{"compound": "a-HfO2 with a surface OH coverage of 6.7 per nm²", "system": "(cyclopentadienyl)tris(dimethylamido)hafnium adsorbed on a full inhibitor layer of isopropanol (bound by iPrOH + OH* → C3H7O* + H2O; 5.0 per nm²), surface cell area 1.19 nm², p = 10 Pa", "method": "transition-state theory on rev-vdW-DF2//r2SCAN+rVV10", "remark": "not checked against measurements; one patch of a glass that a learned potential made; with estimated vibrations", "log10 of the equilibrium fractional coverage by the intact molecule at 250 °C, ignoring reactions": -9.4}
{"compound": "indium phosphide", "system": "V_P-As_P complex, at the lowest point of the migration energy curve", "method": "HSE06", "remark": "a rival form or path lies close; the same calculation in r2SCAN missed its lab check", "Ω_rel for q = +1 with E_F at the valence-band maximum [Å^3]": -2.0, "relaxation volume at charge +1, Fermi level at the bottom of the conduction band [Å^3]": 12.1}
{"compound": "PtAl2", "space_group": "Fm-3m", "system": "H trapped at a vacancy of Al", "method": "r2SCAN+rVV10 on rescaled r2SCAN geometries", "remark": "not checked against measurements", "log₁₀ c_v for 50% H trapping at 100 °C (c_v in vacancies per host atom)": -9.0, "log₁₀ c_v for 50% H trapping at 400 °C (c_v in vacancies per host atom)": -5.2, "log₁₀ c_v for 50% H trapping at 800 °C (c_v in vacancies per host atom)": -3.4}
{"compound": "amorphous In-Zn oxide (In:Zn = 1:3)", "system": "O atom (bonded to 1 In and 3 Zn; 3.78 Å from the defect) at an O vacancy holding one H (charge -1; as H on metal; the missing O was bonded to 1 In and 3 Zn; nearest metals Zn at 1.5 Å, Zn at 1.8 Å, In at 2.0 Å, Zn at 2.5 Å and Zn at 3.1 Å)", "method": "r2SCAN", "remark": "such values missed their lab check; a learned potential made the glass; it may ionize in a larger cell; metals trap two of the electrons, and in HSE06 such forms are almost never as stable as charge +1", "C_Q(¹⁷O) [MHz]": 1.99, "asymmetry η_Q of the quadrupole coupling tensor": 0.71}
{"compound": "H-terminated Si(100)-(2×1), one H per dimer atom", "system": "etch step (*Si)Si(OH)3 + H2O(g) → *SiH + Si(OH)4(g) (H2O breaking the last Si-Si back bond; once the site has reacted with 2 H2O), cell area 1.18 nm²", "method": "r2SCAN+rVV10", "interatomic Si-O distance in the activated complex (bond made by the reaction) [angstrom]": 1.86, "interatomic Si-H distance in the activated complex (bond made by the reaction) [angstrom]": 2.86, "O-H separation at the saddle point (bond broken in the reaction) [angstrom]": 0.98, "Si-Si interatomic distance at the saddle point, a bond the reaction breaks [angstrom]": 2.85, "lower bound on the imaginary frequency of the transition state [1/cm]": 65}
{"compound": "amorphous In-Ga-Zn-O (In:Ga:Zn = 4:1:1)", "system": "In atom (bonded to 6 O; 3.21 Å from the defect) at an O vacancy holding two H (charge +2; as one H on metal and a hydroxyl; the missing O was bonded to 4 In; nearest metals In at 2.1 Å, In at 2.2 Å, In at 2.3 Å, In at 2.7 Å and In at 3.6 Å)", "method": "HSE06 on r2SCAN geometries", "remark": "such values missed their lab check, which had only other elements; a learned potential made the glass; includes a lasting rearrangement of the glass; the sign means little, as η is near 1", "¹¹⁵In C_Q [MHz]": 170}
{"compound": "isolated S⁰–Ru⁰ atom pair", "system": "most stable electronic state found, E = 0 for the dissociated atoms", "method": "scalar-relativistic LDA", "remark": "not checked against measurements", "interaction energy at a separation of 1.2 Å [eV]": 33.75, "interaction energy at a separation of 1.3 Å [eV]": 18.25, "interaction energy at a separation of 1.4 Å [eV]": 8.587, "interaction energy at a separation of 1.5 Å [eV]": 2.559, "interaction energy at a separation of 1.6 Å [eV]": -1.120, "interaction energy at a separation of 1.8 Å [eV]": -4.520}
{"compound": "a-Al2O3 with a surface OH coverage of 7.2 per nm²", "system": "reaction acetone → acetone* (bound by its C and its O), surface cell area 1.11 nm², p = 10 Pa", "method": "transition-state theory on optB88-vdW//r2SCAN+rVV10", "remark": "r2SCAN+rVV10 missed its lab check on sticking probabilities; a lower path may exist; includes a surface proton's move; one patch of a glass that a learned potential made; the product can fall back, so it assumes a further step that takes 1 s; the slab has a lower form", "log10 of the net rate per site in s⁻¹ at 150 °C, ignoring competing reactions": -7.8, "log10 of the net rate per site in s⁻¹ at 250 °C, ignoring competing reactions": -9.2, "log10 of the net rate per site in s⁻¹ at 350 °C, ignoring competing reactions": -10.2, "log10 of the net rate per site in s⁻¹ at 450 °C, ignoring competing reactions": -10.9}
{"compound": "Ga–N bond oxidation in GaCl2(H2O)-NH2 (GaN cluster model) by aqueous H2O2", "system": "multistep oxidation in 1 M etchant with 3 extra explicit solvent waters", "method": "LC-ωPBE-D3(BJ)/SMD//B3LYP-D4", "remark": "this method missed its lab check; the change with temperature is unreliable; the metal has fewer neighbors than in many solids, so may react far more easily than its film; the metal may hold too few waters; ωB97M-V's barriers on metals are below measured ones", "log10(k_Eyring/s⁻¹) per bond at 80 °C with 1 mol/L etchant": -17.4}
{"compound": "gas-phase dissociative electron attachment e⁻ + iPrNH2 → CH3CHNH2⁻ + CH3", "system": "parent molecule: isopropylamine", "method": "CCSD(T)//ωB97X-D3(BJ)", "remark": "not checked against measurements", "reaction threshold energy from thermochemistry at 0 K [eV]": 3.93}
{"compound": "substitutional Ti at the Co site 0.1 Å below the Co/Si-terminated CoSi(100) surface", "method": "rev-vdW-DF2", "signed vertical distance of Ti above the clean slab's top atoms [angstrom]": 0.47, "shift of Ti from its lattice site [angstrom]": 0.53, "distance from the titanium atom to its nearest silicon neighbor [angstrom]": 2.49, "distance from the titanium atom to its nearest cobalt neighbor [angstrom]": 2.82, "Bader charge on Ti [e]": 1.11, "maximum host-atom displacement Δr_max [angstrom]": 0.21}
{"compound": "the aqueous cleavage of the In-P bond of In(OH)2(H2O)-PH2 (a cluster model of InP) by HBr", "system": "3 further explicit waters, etchant at 1 mol/L, its parts already together, a path on which the metal first binds the new group", "method": "DLPNO-CCSD(T)/CBS//B3LYP-D4 plus ωB97M-V/SMD solvation", "remark": "this method missed its lab check; the change with temperature is unreliable; a lower path may exist; the metal has fewer neighbors than in many solids, so may react far more easily than its film; the metal may hold too few waters; ωB97M-V's barriers on metals are below measured ones", "log10(k_Eyring/s⁻¹) per bond at 80 °C with 1 mol/L pre-associated etchant": -5.5}